| Formula | System | Method | Center-to-ligand As-Si separation [Å] | Smallest angle subtended at arsenic by two bonded silicon atoms [degrees] | Maximum Si-As-Si angle [degrees] |
|---|---|---|---|---|---|
| gaseous As(SiH3)3⁺ | doublet, cation of: tris(silyl)arsine | ωB97X-D3(BJ) | 2.357 | 118 | 119 |